Computed values

compound	symmetry	theory	bulk modulus [GPa]
In3TaS4	I-43m, No. 217	GGA-PBEsol	26
Ga4BSb5	Imm2, No. 44	GGA-PBEsol	58
Sc3NiIn2	P4/mmm, No. 123	PET-OMat-S (machine-learned potential)	77
VMoGe4	C2/m	SevenNet-0 (machine-learned potential)	149
GaAlAsN	Pmc21	GGA-PBEsol	114
L12 AgCu3	Pm-3m	HSEsol	133
ZnPdP	F-43m, No. 216	HSE	116
Cu6Se3S	R3, No. 146	GGA-PBEsol	87
TiNi4Al5	P4/mmm, No. 123	PET-OMat-S (machine-learned potential)	145
PdIr7Si4	I-42m, No. 121	GGA-PBEsol	263
Ca4SnP	P4/mmm, No. 123	GGA-PBEsol	39
NbIrAl2	P4/mmm	GGA-PBEsol	189
Sc3ZrTi2Co6	Cmmm	GGA-PBEsol	141
V8CrW3	C2/m, No. 12	MACE-MPA-0 (machine-learned potential)	223
Mg3Cu2	P-3m1, No. 164	PET-MAD-S 1.6 (machine-learned potential)	57
Ba3HfSn2O9	P-3m1, No. 164	PET-MAD-S 1.6 (machine-learned potential)	157
PbSiCSn	P3m1, No. 156	GGA-PBEsol	59
BaInAl2Ge	Imm2, No. 44	GGA-PBEsol	52
Sr3SeTe2	P-3m1, No. 164	r²SCAN	38
CdSiPAs	I212121, No. 24	r²SCAN	76
Ga4PBi2Sb	R3m, No. 160	PET-OMAD-S (machine-learned potential)	48
NbIr3Si4	R3, No. 146	HSE	169
Ba3MgO	Pm-3m	DFT-LDA	37
ZrVPb	I4/mmm, No. 139	HSE	130
Cu2CdSnS2Te2	Fmm2, No. 42	GGA-PBEsol	60
K2TeO4	I-42m, No. 121	GGA-PBEsol	18
HfMnIrRh	F-43m, No. 216	PET-OMat-S (machine-learned potential)	179
ReAlGe	P4/nmm, No. 129	GGA-PBEsol	205
HgTl2PbBr4	C2/m, No. 12	PET-OMat-S (machine-learned potential)	10
TaV2MoP4	Pmm2, No. 25	GGA-PBEsol	205
CsRb2I3	P-3m1, No. 164	GGA-PBEsol	11
V3Zn6Al2Ga	C2/m, No. 12	PET-OMat-S (machine-learned potential)	116